Computed values

melt-quenched amorphous Al<sub>0.4</sub>O<sub>0.6</sub>, Zr on the Al site, averaged over sites | DFT-HSE06 (remark: this method failed its lab check; a learned potential made the glass) | effective electron–electron correlation energy U (charge state 0) 0.52 eV
melt-quenched amorphous Si<sub>0.3333</sub>O<sub>0.6667</sub>, O self-interstitial, averaged over sites | DFT-HSE06 (remark: this method failed its lab check; a learned potential made the glass; HSE06 spreads holes too much in silica) | effective electron–electron correlation energy U (charge state 0) 3.14 eV | effective electron–electron correlation energy U (charge state -1) 0.38 eV